Calculated properties

At the binary-encounter-Bethe (BEB) theory on Hartree-Fock orbitals with an ωB97M-V threshold level, gaseous MoCl4(PMe3)2 (name: tetrachlorobis(trimethylphosphine)molybdenum) (remark: not checked against measurements; its ionization threshold is unsure; Hartree-Fock's electronic state may differ from DFT's) shows a total ionization cross section at an incident electron energy of 8 eV of 0.00306 Å², a total ionization cross section at an incident electron energy of 10 eV of 0.295 Å², a total ionization cross section at an incident electron energy of 12 eV of 1.30 Å², a total ionization cross section at an incident electron energy of 15 eV of 5.37 Å², a total ionization cross section at an incident electron energy of 20 eV of 14.9 Å² and a total ionization cross section at an incident electron energy of 30 eV of 28.2 Å².